Calculated properties

## Mg3ZnCd2O6 (space group Pm)
PBE0 results
remark: doubtful: it includes the strain energy of another functional's geometry
alloy formation enthalpy from the Pm parent compounds MgZnO2 and MgCdO2: 1.16 meV atom⁻¹